Simulation summary

Crystal	Space group	Case	Theory	Result	measured
(010)-oriented Hg₆SeTe₅ surface	Cm	20.5 Å thick layer	GGA-PBEsol	mean NN distance 2.739 Å; geometric slab thickness excluding atomic radii 18.74 Å; minimum atomic pair distance r_min 2.612 Å	-
HfZr2GeO8	Pm	-	PBE0@PBE	calculated largest gap near E_F 6.352 eV; calculated HOMO-LUMO energy gap ΔE_HL 6.352 eV	-
NiFe	R3̄m	-	PW91	D(E) averaged from about 0.2 eV below to about 0.2 eV above E_F 0.929 states/eV per atom; mean Fermi velocity ⟨v_F⟩ 3.399 10⁵ m/s; electron spin polarization in an energy window around E_F -57.61 %; maximum spin magnetic moment on a single atom 2.504 Bohr magnetons	Fe0.5Ni0.5 (alloy, Fm-3m): ordered moment 2.6 μB (for Fe, neutron diffraction and magnetometry)
Ni₃Al₄	C2/m	-	EAM (force field)	average volume per atom 13.9 Å3/atom	-